crystal; symmetry; system; theory; remark; result
gas-phase reaction TiBr4 + H2S → TiBr3(SH) + HBr; -; -; CCSD(T)//PBE0-D3(BJ); "not checked against measurements; the barrier from the reactants' complex may be much higher"; one-step activation enthalpy at 298 K relative to the separated reactants 93.1 kJ/mol
regular Si-N bond near the interface of nitrided SiO2 on the polar faces of 4H-SiC; -; 0.3 Å into the amorphous SiO2 from interface 1, the Si face, (0001), of 4H-SiC against nitrided SiO2, total charge 0, reaction: Si-N + H2 → Si-H + H-N; HISS; "one path at one site in one model; more than one step, with one saddle converged; not checked against measurements"; "forward activation energy 2.08 eV; back-reaction barrier, Eb,rev 1.42 eV"
monoclinic (P21/c) ZrO2 with Ti on 25% of the cation sites; -; stress-free, one quasi-random Zr24Ti8O64 cell; HSE06 on r2SCAN+rVV10 geometries; not checked against measurements; "highest occupied state relative to that of the ferroelectric Pca2_1 phase (anion alignment) 0.13 eV; ΔE_CBM vs polar Pca21 phase (anion alignment) -0.05 eV"
a Si dangling bond (backed by two O and one Si) near the interface of SiO2 on Si(110); -; 1.4 Å into the amorphous SiO2 from interface 1, total charge 0, reaction: Si• + HCl → Si-Cl + H; HSE; "one path at one site in one model; not checked against measurements"; "forward activation energy 0.68 eV; back-reaction barrier, Eb,rev 0.69 eV; total-energy change from initial to final state -0.01 eV"
alpha-quartz SiO2; P3221; N on O's site next to P on Si's site, in its lowest form at each charge; HSE; not checked against measurements; "change in defect formation energy at -1.5% volumetric strain under hydrostatic deformation, charge state 0 -16 meV; change in defect formation energy at +1.5% volumetric strain under hydrostatic deformation, charge state 0 17 meV; formation energy at -2% (001) biaxial strain relative to the unstrained crystal, q = 0 -36 meV; formation energy at +2% (001) biaxial strain relative to the unstrained crystal, q = 0 39 meV; E_form(ε = -1%) − E_form(ε = 0), uniaxial σ ∥ [100], q = 0, lowest-energy orientation -20 meV; E_form(ε = +1%) − E_form(ε = 0), uniaxial σ ∥ [100], q = 0, lowest-energy orientation 2 meV"
CH3CH(CH3)CHC(CH3)CH3* → CH3C(CH3)CHC(CH3)CH3* + H* on Ru(0001); -; -; RPBE//rev-vdW-DF2; the reactant is unbound in this method, so this means little; activation energy from the adsorbed reactant 0.34 eV
OH-terminated amorphous Al2O3 (7.2 OH nm⁻²); -; Ga atom (bonded to 3 C, and to O of the surface) of intact adsorbed GaMe3, coverage 0.90 per nm²; r2SCAN ΔSCF on r2SCAN+rVV10 geometries; "not checked against measurements; one small patch, and a learned potential made the glass; the surface is metastable, as it has a lower form; a bond of the surface opens"; "Ga 2p3/2 binding energy minus that of Ga bonded to 3 C in gaseous trimethylgallium -2.20 eV; initial-state part of the Ga 2p3/2 shift (relative to Ga bonded to 3 C in gaseous GaMe3) -1.32 eV; final-state (screening) part of the Ga 2p3/2 shift (relative to Ga bonded to 3 C in gaseous GaMe3) -0.88 eV"
gas-phase dissociation InMe3(NCMe)⁺ → InMe3 + MeCN⁺; -; NCMe: acetonitrile; ωB97M-V//ωB97X-D3(BJ); not checked against measurements; E_diss at 0 K 5.10 eV